Simulation summary

MS2 gives PbGe2Si3C3Sn3 in Cm, no. 8 (remark: doubtful: it includes the strain energy of another functional's geometry) an excess enthalpy over a mechanical mixture of Cm GeSiCSn and Cm PbSiCSn of 64.73 meV/atom.
r²SCAN gives Pb2GeSi3C3Sn3 in Cm, no. 8 (remark: doubtful: the cell and its end members may not have kept one structure) an excess enthalpy over a mechanical mixture of Cm GeSiCSn and Cm PbSiCSn of 48.49 meV/atom.